crystal & space group & functional & net spin moment [μ_B/atom] \\
\hline
Fe₃Zn & P6₃/mmc & r²SCAN & 1.9 \\